{"formula": "AlF(N(CH₃)₂)2 adsorbed on the Al-terminated (110) surface of D0₂₃ ZrAl₃", "xc": "r2SCAN+rVV10//rev-vdW-DF2", "remark": "the same calculation in rev-vdW-DF2 missed its lab check", "adsorption energy E_ads (negative = bound) [eV]": -3.34, "formation energy E_f with respect to solid aluminum and gaseous CH₄, NH₃, HF and H₂ [eV]": -0.90}
{"formula": "Fe_6 cluster on monolayer WS₂", "case": "most stable configuration found, no reaction with the surface", "xc": "rev-vdW-DF2", "remark": "the same calculation in r2SCAN+rVV10 missed its lab check; a cluster changed between flat and heaped in this method; the flat form isn't level", "average adatom–adatom binding energy per atom of the cluster, isolated-adatom reference (positive = attractive) [eV]": 1.17, "adatom detachment energy (one atom, final state an isolated adatom) [eV]": 2.03, "formation energy per metal atom (reference: bulk metal) [eV]": 1.91, "Eb/n relative to isolated gas-phase atoms (positive = bound) [eV]": 3.13}
{"formula": "RhSi", "sg": "Pnma", "case": "dissolved W, rich limits set by the pure elements or spontaneous vacancies, ignoring other compounds", "xc": "r2SCAN", "remark": "this method missed its lab check; this route is in doubt", "equilibrium activation energy Q for diffusion via Rh vacancies in the Rh-rich limit, measured from its lowest-energy site [eV]": 6.14, "activation energy for Rh-vacancy-mediated diffusion at equilibrium under Si-rich conditions, referenced to the most stable site [eV]": 3.87}
{"formula": "amorphous In-Ga-Zn-O (In:Ga:Zn = 1:4:1)", "case": "Ga atom (with a share of the trapped electrons; neighbours O at 1.87, 1.93 and 2.01 Å; nearest metal In at 2.56 Å; 3.28 Å from the defect) at interstitial H (charge -1; as a hydroxyl; nearest metals In at 2.4 Å, Ga at 2.5 Å, Ga at 2.7 Å, In at 2.8 Å and In at 2.8 Å)", "xc": "LAK ΔSCF on r2SCAN geometries", "remark": "not checked against measurements; a learned potential made the glass; metals trap two of the electrons, and in HSE06 such forms are almost never as stable as charge +1; includes a lasting rearrangement of the glass; without the cell's charged background, about 0.2 eV higher per unit of positive charge", "ΔBE(Ga 2p) relative to the Ga mean in the defect-free film [eV]": -0.45}
{"formula": "amorphous In-Zn oxide (In:Zn = 5:1)", "case": "O atom (bonded to 3 In; 1.88 Å from the defect) at interstitial H (charge +1; as a hydroxyl; nearest metals In at 2.6 Å, In at 2.8 Å, In at 2.9 Å, In at 2.9 Å and In at 3.1 Å)", "xc": "LAK on r2SCAN geometries", "remark": "such values missed their lab check; a learned potential made the glass", "¹⁷O QCC (C_Q) [MHz]": 3.65}
{"formula": "galena (PbS)", "case": "Pd_Pb defect", "xc": "r2SCAN+rVV10", "palladium Bader net charge at a total defect charge of 0 [e]": 0.44, "palladium Bader net charge at a total defect charge of -2 [e]": -0.02}
{"formula": "interstitial H near the interface of Si4O5N2 on Si(001)", "case": "1.3 Å into the Si from interface 1, bonded to 1 N at charge +1, bonded to 1 Si at charge -1", "xc": "TASK", "remark": "one site in one model; its rebonding leaves an atom further out short of a bond; its depth differs with its charge; the same calculation in HSE06 missed its lab check", "effective Hubbard correlation energy U of the defect at charge 0 [eV]": -0.79}
{"formula": "Br/Pd(111) with 11.4 Br atoms nm⁻² adsorbed on the originally clean surface", "case": "reaction HBr(g) → Br(surface) + 1/2 H2(g), periodic surface cell, 0.79 nm² in area", "xc": "RPBE//r2SCAN+rVV10", "remark": "r2SCAN+rVV10 missed its lab check; a rebuilt layer, which a real surface needn't reach; its electronic state is in doubt; r2SCAN+rVV10's magnetism here may be an artefact", "average ΔE of reaction over the coverage range from zero to the present coverage [eV]": -0.16}
{"formula": "Ti–O bond cleavage in Ti(OH)₃-OTi(OH)₃ (a cluster model of TiO₂) by H₂PO₄⁻ in aqueous solution", "case": "pathway with the entering group first bound to the metal, at 1 M etchant with 3 more explicit waters", "xc": "r2SCAN-D4/SMD//B3LYP-D4", "remark": "this method missed its lab check; the metal has fewer neighbors than in many solids, so may react far more easily than its film; the metal may hold too few waters; ωB97M-V's barriers on metals are below measured ones; forms with a further bridge, which can be much lower, were left out", "Gibbs free energy barrier at 25 °C (largest rise from the reactants or any preceding minimum, including off-path minima) [kJ mol⁻¹]": 57.2, "log10 of the reaction rate per bond in 1/s from the Eyring equation at 25 °C with 1 M etchant": 2.8}
{"formula": "Si₀.₅Ge₀.₅(100) with every dimer's Si capped by OH and its Ge by H, the OH groups on alternate sides of the row", "case": "band of the O-H stretch of OH bonded to Si (2 modes per cell) at the reacting site before the step O-H* + Hf(NMe2)4 → O-Hf(NMe2)3* + HNMe2, computational cell 1.2 nm² in area", "xc": "PBEsol", "remark": "not checked against measurements; one random arrangement of the alloy; rough, from few k-points", "integrated IR absorption intensity per cell, summed over both in-plane polarisations [km/mol]": 130}
{"formula": "gaseous InCl(PH3)", "case": "name: chloro(phosphine)indium", "xc": "binary-encounter-Bethe (BEB) theory on G0W0 levels//ωB97X-D3(BJ)", "remark": "not checked against measurements", "electron energy E_max at peak ionization cross section [eV]": 63}
{"formula": "zinc-blende ZnS", "sg": "F4̄3m", "case": "Pdᵢ defect", "xc": "r2SCAN with HSE06 band edges", "remark": "a lower state may be missing; less sure for a partly filled d or f shell; the host's gap may be too narrow", "(+1/0) donor level above the valence band [eV]": 0.93, "(+1/0) donor level below the conduction band [eV]": 2.45}
{"formula": "amorphous Ga-Zn-O with Ga:Zn = 2:1", "case": "Ga atom (neighbours O at 1.86, 1.90, 1.95 and 2.27 Å; H at 1.55 Å; nearest metal Ga at 2.86 Å; 1.55 Å from the defect) at an O vacancy holding one H (charge +1; as H on metal; the missing O was bonded to 2 Ga and 1 Zn; nearest metals Ga at 1.7 Å, Zn at 3.0 Å, Ga at 3.0 Å, Ga at 3.2 Å and Ga at 3.5 Å)", "xc": "LAK ΔSCF on r2SCAN geometries", "remark": "not checked against measurements; a learned potential made the glass; includes a lasting rearrangement of the glass; without the cell's charged background, about 0.2 eV higher per unit of positive charge", "ΔBE(Ga 2p) relative to the Ga mean in the defect-free film [eV]": -0.19}
{"formula": "amorphous In-Ga-Zn oxide (In:Ga:Zn = 3:1:1)", "case": "O atom (bonded to 3 In and 1 Ga at 1.91 to 2.38 Å), defect-free, quenched sample 8", "xc": "r2SCAN with semicore states", "remark": "such values missed their lab check; a learned potential made the glass", "¹⁷O QCC (C_Q) [MHz]": 2.91}
{"formula": "β-Si3N4(0001) with 6.0 NH2 and 6.0 NH per nm²", "case": "band of the symmetric N-H stretch of NH2 bonded to Hf (one mode per cell) at the reacting site before the step N-Hf(NH2)(NMe2)2* + NH3 → N-Hf(NH2)2(NMe2)* + HNMe2 (earlier: Hf(NMe2)4 binds at N-H and loses NMe2 as HNMe2, then NH3 replaces the grafted group's NMe2 with NH2, releasing HNMe2), 1.5 nm² cell", "xc": "r2SCAN+rVV10", "remark": "such values missed their lab check in r2SCAN+rVV10", "wave number (harmonic) [cm⁻¹]": 3473, "ν_anh (Morse estimate) [cm⁻¹]": 3312, "harmonic freq. (deuterated, H → D) [cm⁻¹]": 2512}
{"formula": "InAlP₂ (P-4m2) with 1.56% Te substitution for P (3.4×10²⁰ cm⁻³)", "case": "ordered alloy phase, periodic dopants in the neutral charge state, undoped r2SCAN lattice vectors, spin-orbit effects omitted", "xc": "r2SCAN", "remark": "the same calculation in HSE06 missed its lab check", "computed Δ(EC − EV) of the pristine host with the same density n of jellium-compensated electrons [eV]": -0.005}
{"formula": "antipolar Pbca-Hf₀.₅Zr₀.₅O₂ with 1.56% O-site vacancies that are not charge-compensated", "case": "polar-phase (001) in-plane lattice, ε∥ = +2%, this phase in its lowest-energy epitaxial orientation, single quasirandom Hf₁₆Zr₁₆O₆₃ supercell", "xc": "r2SCAN+rVV10", "remark": "not checked against measurements", "film energy relative to the polar orthorhombic phase (Pca2_1) film [meV per formula unit]": -22.8}
{"formula": "shorted MIM capacitor with a wurtzite Ga₀.₆₇Sc₀.₃₃N(0001) dielectric and Mo(110) electrodes", "case": "8 cation planes thick, ordered alloy with zigzag chains of the rarer cation, bcc Mo strained to fit the film, single domain, at the interface that the polarization points toward", "xc": "r2SCAN+rVV10", "remark": "not checked against measurements; the electrode is strained by up to 5.2%; an interface reacted; the film reconstructed here", "interfacial N–Mo contact density (N in the film, Mo in the electrode) [per nm²]": 7.0, "shortest distance from a film nitrogen atom to an electrode molybdenum atom [Å]": 1.98, "⟨d⟩ of N(film)–Mo(electrode) contacts [Å]": 2.04, "interfacial Ga–Mo contact density (Ga in the film, Mo in the electrode) [per nm²]": 17.6, "shortest distance from a film gallium atom to an electrode molybdenum atom [Å]": 2.62, "⟨d⟩ of Ga(film)–Mo(electrode) contacts [Å]": 2.97}
{"formula": "surface reaction HI_ad → H_ad + I_ad on Ru(0001) in the presence of 11.8 preadsorbed O per nm²", "case": "slab area 1.02 × 10⁻¹⁴ cm² per cell", "xc": "harmonic transition-state theory on RPBE//rev-vdW-DF2", "remark": "any barrier to entering the layer is left out; the saddle is mainly another motion than the bond's breaking", "common logarithm of the reaction probability per surface collision from the gas phase at 300 °C, layer blocking not included": -5.7}
{"formula": "the gas-phase ligand exchange TaH2Br3 + AlH3 → TaH3Br2 + AlH2Br", "xc": "PBE0-D3(BJ)//ωB97X-D3(BJ)", "remark": "not checked against measurements", "ΔrH(298 K) [kJ mol⁻¹]": -5.4}
{"formula": "HfZrO₄", "sg": "Pc", "case": "Y_Zr-Al_Hf, polar orthorhombic phase, Hf and Zr in alternate (001) planes, charge -1, spin 1/2, about C1 symmetry, nucleus: O with 1 Al at 1.93 Å, 1 Hf at 2.37 Å and 1 Y at 2.45 Å, with the most spin", "xc": "HSE06", "remark": "this charge is never the stable one", "p-orbital spin population in the atom's PAW sphere [electrons]": 0.660}
{"formula": "bare Cu(111)", "case": "Si atom (bonded to O and 3 C) of intact adsorbed SiMe3(OH), coverage 1.14 per nm²", "xc": "RPBE ΔSCF on r2SCAN+rVV10 geometries", "remark": "its lab check passed, but had no case like this; the hole is probably overscreened in this small cell", "BE(Si 2p3/2) relative to the Fermi edge with single-line experimental calibration [eV]": 101.33}
{"formula": "alpha-CaF₂", "case": "Ba_Ca defect", "xc": "HSE06", "remark": "a charge may not be stable; the host's gap may be too narrow", "(0/-1) acceptor level above the valence band [eV]": 9.41, "(0/-1) acceptor level below the conduction band [eV]": 0.03}
{"formula": "O_i in the interfacial region of Si₂N₂O on Si(001)", "case": "1.8 Å within the Si at interface 2, 2 Si bonding partners in the 0 state and 2 Si in the -2 state, EF = VBM(Si), O₂ molecule as reference", "xc": "r2SCAN", "remark": "one site in one model; not checked against measurements", "E_form(q = 0) [eV]": -3.80, "E_form(q = -1) [eV]": -0.56, "E_form(q = -2) [eV]": -0.10}